Computed values

HSE06 on r2SCAN geometries run on amorphous InGaZnO4 (cooled at 270 K/ps), In atom (bonded to 6 O; 2.71 Å from the defect) at interstitial H (charge -1; as a hydroxyl; nearest metals Zn at 2.2 Å, Zn at 2.3 Å, In at 2.5 Å, In at 2.6 Å and In at 2.7 Å) (remark: such values missed their lab check, which had only other elements; a learned potential made the glass; metals trap two of the electrons, and in HSE06 such forms are almost never as stable as charge +1; includes a lasting rearrangement of the glass) finished: C_Q(¹¹⁵In) = -155 MHz
GGA-PBEsol run on wurtzite AlN with Gd on 41.7% of the cation sites, stress-free, one quasi-random Al28Gd20N48 cell, single domain (remark: not checked against measurements) finished: piezoelectric modulus e33 = 1.98 C m⁻², piezoelectric modulus e31 = -0.71 C m⁻², piezoelectric modulus e15 = -0.43 C m⁻², effective e31 of a clamped film = -1.89 C m⁻²